r²SCAN run on Na3PO4 in Cc finished: formation energy = -2.34 eV per atom; vs expt.: Na3PO4 (tetragonal, P-421c): formation enthalpy = -1917 kJ/mol (298 K)
r2SCAN+rVV10 run on NaY4C2H in R-3m finished: formation energy = -0.40 eV per atom
r²SCAN run on Ti2Be2Al in Fdd2 finished: formation energy = -0.21 eV per atom
r²SCAN run on Al2Mg3N4 in P-3m1 finished: formation energy = -1.05 eV per atom
GGA-PBEsol run on Ni2Mg2LiSb2 in R3m finished: formation energy = -0.43 eV per atom
r2SCAN+D4 run on GeS in C2/m finished: formation energy = -0.27 eV per atom; vs expt.: GeS (orthorhombic, Pnma): formation enthalpy = -69 kJ/mol
GGA-PBEsol run on Ni4Ti2P3 in Amm2 finished: formation energy = -0.97 eV per atom
r2SCAN+rVV10 run on Na2CrAs in Cmcm finished: formation energy = -0.26 eV per atom
r²SCAN run on ReNaN2 in P63/mmc finished: formation energy = -0.49 eV per atom
r²SCAN run on Co4MgGe6 in I-42m finished: formation energy = -0.12 eV per atom
HSE06+D3 run on HfSeS2 in P-1 finished: formation energy = -1.35 eV per atom
r2SCAN+U run on FeNi7O8 in Fm-3m finished: formation energy = -1.25 eV per atom
r2SCAN+rVV10 run on KH2AsO4 in Fdd2 finished: formation energy = -1.51 eV per atom; vs expt.: KH2AsO4 (I-42d): formation enthalpy = -1186.2 kJ/mol (298 K)
GGA-PBEsol run on Ni2La2I in P-6m2 finished: formation energy = -0.72 eV per atom
r²SCAN run on Zn2Ir in P4/mmm finished: formation energy = -0.27 eV per atom
r²SCAN run on Ni2SrSi in P63/mmc finished: formation energy = -0.49 eV per atom
HSE06+D3 run on Cu3Ga7S12 in P-4 finished: formation energy = -0.71 eV per atom
r2SCAN+rVV10 run on SnP2O4F5 in P4/nnc finished: formation energy = -2.52 eV per atom
r²SCAN run on HgLi2 in P6/mmm finished: formation energy = -0.28 eV per atom
r²SCAN run on PdPb in P63/mmc finished: formation energy = -0.29 eV per atom
r2SCAN+D4 run on PoS2 in R-3m finished: formation energy = -0.07 eV per atom
HSE06+D3 run on SnSb2Se5 in C2/m finished: formation energy = -0.33 eV per atom
GGA-PBEsol run on ZnBa2Li7 in Imm2 finished: formation energy = 0.01 eV per atom
optB86b-vdW run on CaTlI3 in Cmcm finished: formation energy = -1.26 eV per atom